Simulation summary

monoclinic PdP$_2$ (space group C2/c) | r2SCAN (remark: without LO-TO splitting) | highest zone-center phonon: 462 cm-1
Mg2FeF6 (space group P42/mnm) | r2SCAN+U (remark: without LO-TO splitting) | highest zone-center phonon: 561 cm-1
La2FeAlO6 (space group R-3) | r2SCAN+U (remark: without LO-TO splitting) | highest zone-center phonon: 733 cm-1
tetragonal Al$_4$Co$_3$Fe (space group P4/mmm) | r2SCAN (remark: without LO-TO splitting) | highest zone-center phonon: 403 cm-1